formula & symmetry & system & functional & remark & result \\
\hline
B2 VRu & - & Mn$_{V}$ defect, sublattice concentration 1/16 & DFT-r2SCAN & - & density of states N(E) averaged over approximately E$_{F}$ ± 0.4 eV 0.954 states/eV per atom; spin polarization near the Fermi level 56.05 %; net magnetic moment of the simulation cell (spin only) 15.27 μB; largest on-site spin moment 3.884 μB \\
gallium aluminum nitride (GaAl$_{2}$N$_{3}$) & Cc & (010) slab, 9.4 Å thick & DFT-r2SCAN & - & CBM depth below vacuum 3.1 eV \\
GeSi2 & Pm & B substituting for Si (site 4 of 8), 1 in 16 & DFT-r2SCAN & doubtful & substitution energy E$_{sub}$ 1.0 eV \\
cesium cerium sulfide (CsCeS$_{2}$) & R$\bar{3}$m & Cl$_{S}$ defect, sublattice concentration 1/14 & DFT-HSE06 & doubtful: the moment doesn't fit the electron count, so bands are partly filled on this k-mesh & calculated largest energy gap near the Fermi level 2.244 eV; calculated gap between the highest occupied and lowest unoccupied levels 0.000 eV; net magnetic moment of the simulation cell (spin only) 7.25 μB; largest on-site spin moment 0.997 μB \\
Pt2Au2Cu3 & P-1 & - & DFT-PBEsol & - & density of states N(E) averaged over approximately E$_{F}$ ± 0.4 eV 0.444 states/eV per atom \\
rubidium palladium hydride (Rb$_{2}$PdH$_{6}$) & Fm$\bar{3}$m & - & r²SCAN+rVV10 & - & calculated largest energy gap near the Fermi level 3.712 eV; calculated gap between the highest occupied and lowest unoccupied levels 3.712 eV \\
Mg4Ag3Sn & R-3m & (11-20) surface, 4.7 Å film & DFT-PBEsol & - & workfunction 3.9 eV \\
ilmenite NiTiO$_{3}$(11$\bar{2}$0) surface & - & 7.5 Å thick & r²SCAN+rVV10 & not the ground state & valence band maximum below the vacuum level 6.6 eV \\
zinc vanadium oxide (ZnVO$_{3}$) & Cmcm & - & PBEsol+U+SOC & - & largest on-site spin moment 1.061 μB; maximum absolute local orbital moment 0.019 μB \\
FeMoCo16 & C2/m & - & BEEF-vdW & doubtful & magnetization M 1.4 μB per atom \\
Ba$_{3}$Mg$_{6}$Pt$_{3}$AgAu$_{2}$ & Fmm2 & - & SCAN+rVV10 & - & calculated E$_{gap}$ 0.0 eV \\
barium calcium bismuth oxide (Ba$_{2}$CaBiO$_{6}$) & R$\bar{3}$ & - & r²SCAN+SOC & - & density of states N(E) averaged over approximately E$_{F}$ ± 0.4 eV 0.846 states/eV per atom \\
WTeO$_{6}$ & R$\bar{3}$ & - & DFT (LDA) & - & calculated E$_{gap}$ 1.9 eV \\
ordered PbSi$_{3.5}$Ge$_{0.5}$ & Cm & - & DFT-PBEsol & - & atomic volume 23 Å³ per atom \\
ordered SrPd$_{2}$P$_{1.5}$Sb$_{0.5}$ & P$\bar{4}$m2 & - & vdW-DF2 & - & density of states N(E) averaged over approximately E$_{F}$ ± 0.4 eV 0.496 states/eV per atom \\
La2AsSe & I41/amd & Sn substituting for As, 1 in 8 & DFT-r2SCAN & - & lattice parameter a 6.177 Å; lattice parameter c 12.38 Å; mean distance between the dopant and its 6 nearest neighbours 3.143 Å; relative change in mean atomic volume 1.425 % \\
molybdenum nitride (MoN) & P6$_{3}$/mmc & Ta$_{Mo}$ defect (site 2 of 2), sublattice concentration 1/16 & DFT-r2SCAN & - & density of states N(E) averaged over approximately E$_{F}$ ± 0.4 eV 0.362 states/eV per atom \\
strontium iron cobalt oxide (Sr$_{3}$Fe$_{2}$CoO$_{9}$) & P$\bar{3}$m1 & Ca$_{Sr}$ defect (site 2 of 2), sublattice concentration 1/9 & DFT-PBEsol & - & substitution energy E$_{sub}$ 0.2 eV \\
orthorhombic perovskite LaYO$_{3}$ & - & Lu$_{La}$ defect, sublattice concentration 1/8 & DD-RSH-CAM & - & calculated largest energy gap near the Fermi level 7.912 eV; calculated gap between the highest occupied and lowest unoccupied levels 7.912 eV \\
magnesium platinum oxide (MgPt$_{3}$O$_{8}$) & R$\bar{3}$m & nanosheet, 1L nanosheet & DFT-PBEsol & - & calculated E$_{gap}$ 0.0 eV \\
platinum silicide (Pt$_{3}$Si) & Pnma & Au$_{Pt}$ defect (10-fold site), Au doping level: 8.33% & DFT-r2SCAN & - & lattice parameter a 5.753 Å; b-axis length 7.511 Å; lattice parameter c 5.569 Å; mean distance between the dopant and its 2 nearest neighbours 2.490 Å; relative change in mean atomic volume 1.303 % \\
silver vanadium telluride (Ag$_{3}$VTe$_{4}$) & P$\bar{4}$3m & - & PET-OMAD-S (machine-learned potential) & - & K$_{0}$ 14 GPa \\
tin zinc oxide (Sn$_{3}$ZnO$_{4}$) & Amm2 & Sb$_{Zn}$ defect (site 1 of 2), sublattice concentration 1/4 & optB86b-vdW & doubtful: it includes the strain energy of another functional's geometry & substitution energy E$_{sub}$ 0.3 eV \\
intermetallic Ir$_{5}$Pd(10$\bar{1}$0) surface & P$\bar{3}$m1 & 4.7 Å thick & DFT-r2SCAN & - & density of states N(E) averaged over approximately E$_{F}$ ± 0.2 eV 1.453 states/eV per atom \\
hafnium molybdenum silicide (Hf$_{2}$Mo$_{3}$Si$_{4}$) & P2$_{1}$/c & - & r²SCAN+SOC & - & atomic volume 15 Å³ per atom \\
ScNbPd6 & P4/mmm & neutral Nb vacancy, 32-atom cell, from the pure elements & PET-OMat-S (machine-learned potential) & - & E$_{f}$ 1.8 eV \\
ordered Hf$_{0.25}$Zr$_{0.5}$Ti$_{0.25}$SiO$_{4}$ & P$\bar{4}$m2 & - & LDA+U & doubtful: it includes the strain energy of another functional's geometry & alloy formation enthalpy from the I$\bar{4}$m2 parent compounds ZrTiSi$_{2}$O$_{8}$ and HfZrSi$_{2}$O$_{8}$ 2.113 meV/atom \\
intermetallic LaYRuCu(110) surface & F$\bar{4}$3m & 7.3 Å thick & vdW-DF3-opt1 & - & density of states N(E) averaged over approximately E$_{F}$ ± 0.2 eV 0.748 states/eV per atom \\
molybdenum bromide (MoBr$_{4}$) & C2/m & - & r²SCAN+rVV10 & - & avg. NN distance (Br) 2.517 Å \\
intermetallic Ti$_{2}$Ga$_{5}$ & P4/mbm & Ti$_{Ga}^{0}$ defect (site 1 of 2), 42-atom cell, Ga-rich growth conditions & r²SCAN+SOC & - & E$_{f}$ 2.5 eV \\
intermetallic CoPt$_{3}$ & R$\bar{3}$m & - & DFT-r2SCAN & - & lattice parameter a 2.728 Å; lattice parameter c 26.86 Å; crystal density 18.53 g/cm³; average nearest-neighbor distance 2.633 Å; shortest interatomic contact 2.601 Å \\
RbNbS3 & Cmc21 & (010) surface, 12.1 Å film & DFT-PBEsol & doubtful & workfunction 4.6 eV \\